DFT results

Q: What does rev-vdW-DF2 give for (dimethylamino)trimethylsilane adsorbed on clean Nb(110) (not dissociated, surface concentration 0.81E14 cm-2)?
A: The shortest bond from adsorbate N to surface Nb is 2.49 Å.